HfNb4 [C2/m, No. 12]; DFT (r2SCAN); mean distance from the Hf site to its 14 nearest neighbours 3.099 Å